{"formula": "Pd₂CuSn₂", "sg": "P-3m1", "xc": "PET-OMat-S (machine-learned potential)", "bulk modulus [GPa]": 93}
{"formula": "ordered Sr₀.₅Ca₀.₅Sc₂O₄", "sg": "F-43m", "case": "(110) plane strained biaxially by +2.25%, remaining dimensions unchanged", "xc": "DFT (PBEsol)", "remark": "without LO-TO splitting", "highest zone-center phonon frequency [cm⁻¹]": 603}
{"formula": "Sc₃SnO", "sg": "Pm-3m", "xc": "DFT (PBEsol)", "density of states within about 0.4 eV of the Fermi level [states/eV per atom]": 0.946}
{"formula": "Cd₃SeTe₂", "sg": "P3m1", "xc": "hybrid DFT (HSE06)", "computed smallest direct gap [eV]": 1.117}
{"formula": "BaSrTe2", "sg": "P4/mmm", "case": "-2% uniaxial strain along [001]", "xc": "DFT (PBEsol)", "computed band gap [eV]": 1.36}
{"formula": "NaRhBr6", "sg": "R-3", "xc": "rMS-RPBEl", "formation energy [eV per atom]": -0.40}
{"formula": "MnPbAl₂", "sg": "I4/mmm", "xc": "PET-OMat-S (machine-learned potential)", "volume [Å³ per atom]": 18.8}
{"formula": "B₅P₂AsBiSb", "sg": "P1", "xc": "DFT (PBEsol)", "longitudinal speed of sound in a polycrystal [km/s]": 6.867, "transverse speed of sound in a polycrystal [km/s]": 4.364, "elastic Debye temperature [K]": 585.7}